With rev-vdW-DF2, we obtain for SnPb₅O₈ [#2] a volume per atom of 18.2 Å3/atom.
With HSEsol, we obtain for TiNiAl₅ [#8] a volume per atom of 15.0 Å3/atom.
Calculations on MgBeCd₂Te₄ [#8] with r2SCAN+rVV10 yield a volume per atom of 31.0 Å3/atom.
Calculations on In₂GeSTe₂ [#156] with r2SCAN yield a volume per atom of 27.3 Å3/atom.